Simulation summary

crystal & space group & case & theory & result \\
\hline
BaRhCu$_2$ & - & (11$\bar{2}$0) thin film, about 8 Å thick (on the ordered crystal's own axes), with Pd for the outermost Cu & PBEsol & work function 3.62 eV \\
(010)-oriented Ba$_3$Pd$_2$Cu$_2$ surface & No. 12 & 4.4 Å film & HISS & density of states within about 0.2 eV of the Fermi level 0.454 states/eV per atom \\
(110)-oriented NbRu$_2$RhAl$_2$ surface & No. 99 & 6.5 Å film & r²SCAN & work function 4.68 eV \\
(100)-oriented Ag$_2$GaBO$_4$ surface & No. 82 & 9.7 Å film & PBEsol & surface energy 1.12 J/m2 \\
Hf$_5$NbN$_6$ & No. 155 & tin incorporated on the hafnium sublattice (site 2 of 2), 10% Sn & HSE06 & density of states within about 0.4 eV of the Fermi level 0.223 states/eV per atom \\
Sn$_3$Si$_2$ & No. 74 & neutral silicon vacancy (site 2 of 2), 30-atom cell & PBEsol & density of states within about 0.4 eV of the Fermi level 0.291 states/eV per atom \\
HfMn$_4$P$_2$ & No. 136 & - & PBEsol+DMFT & largest lasting moment of a d shell in the paramagnet 0.459 μB; largest instantaneous moment of a d shell 1.997 μB; mass enhancement of the quasiparticles 1.552 \\
Ta$_4$MoSi$_3$C$_8$ & No. 156 & - & r2SCAN+D3(BJ) & density of states within about 0.4 eV of the Fermi level 0.401 states/eV per atom \\
In$_2$NAs & No. 1 & neutral nitrogen vacancy (site 2 of 3), 24-atom cell, from the pure elements & HSE06 & formation energy 1.12 eV \\
(010)-oriented Ga$_2$V$_2$O$_7$ surface & No. 12 & 4.3 Å film & PBEsol & magnetic moment 0.17 μB/atom \\
Hf$_3$Zr$_2$C$_2$N$_3$ & No. 160 & - & SevenNet-0 (machine-learned potential) & elastic constant C44 128.6 GPa; Poisson's ratio (Hill average) 0.298 \\
Ni$_2$Si (dinickel silicide) & No. 189 & aluminum incorporated on the silicon sublattice (11-fold site), 1 in 9 & PBEsol & substitution energy 0.47 eV \\